Simulation summary

Crystal & Functional & Calculated smallest valence-to-conduction band separation at the same k-point [eV] \\
\hline
beta-NaAlO$_{2}$ & HSE06 & 5.74 \\